First-principles data

Task: estimate the LDA (VWN) result for CrV (space group Pm-3m) (remark: doubtful: it includes the strain energy of another functional's geometry).
Answer: ΔH_mix from the Im-3m end members V and Cr -91.72 meV/atom